First-principles data

Within PBEsol+U, K2CuAuO4 (space group Amm2, no. 38) (remark: doubtful) is found to have a hole conductivity effective mass (directional harmonic mean) of 2.287 m_e. Within optB86b-vdW, RbMg4P2Bi (space group R-3m, no. 166) is found to have a hole conductivity effective mass (directional harmonic mean) of 0.201 m_e.